When Rb2PtO2 in Immm is calculated with SevenNet-l3i5 (machine-learned potential), the lowest optical phonon at the zone centre (negative if imaginary) is 51.64 cm⁻¹.

When Pt<sub>2</sub>Cu<sub>5</sub>Ni in I4/mmm ((100)-plane biaxial strain: +2%) is calculated with EAM (force field), the lowest optical phonon at the zone centre (negative if imaginary) is 52.17 cm⁻¹.

We ran PET-MAD-S 1.6 (machine-learned potential) on Ni2B in I4/mcm (+2% biaxial strain in the (001) plane) and found that its lowest optical phonon at the zone centre (negative if imaginary) is 129.0 cm⁻¹.

When Mg2InGa3O8 in R-3m is calculated with DFT-PBEsol, the lowest optical phonon at the zone centre (negative if imaginary) is 106.8 cm⁻¹, the mean electronic relative permittivity is 3.849, the mean lattice thermal conductivity at 300 K is 15.88 W/(m K), the lattice thermal conductivity across the c axis at 300 K is 14.36 W/(m K), the lattice thermal conductivity along the c axis at 300 K is 18.92 W/(m K) and the mean lattice thermal conductivity at 300 K with a single isotope of each element is 15.98 W/(m K).

We ran DFT-PBEsol on ordered BaS<sub>0.2</sub>Se<sub>0.8</sub> in Immm (+2.4% strain along [010], no Poisson relaxation) and found that its lowest optical phonon at the zone centre (negative if imaginary) is 47.62 cm⁻¹, its mean electronic relative permittivity is 5.327 and its long-wavelength refractive index (mean over directions) is 2.308.

We ran SevenNet-0 (machine-learned potential) on LaScO<sub>2</sub> in R-3m (pressurized to 12 GPa) and found that its lowest optical phonon at the zone centre (negative if imaginary) is 68.97 cm⁻¹.

When LiYBr4 in C2/m is calculated with r2SCAN+D3(BJ), the lowest optical phonon at the zone centre (negative if imaginary) is 55.23 cm⁻¹.

When Pd4Zn2CdSn in P4/mmm is calculated with PET-OMAD-S (machine-learned potential) (remark: doubtful: it relaxed to a cell whose proportions differ from the given one's by over 8%), the lowest optical phonon at the zone centre (negative if imaginary) is 78.37 cm⁻¹.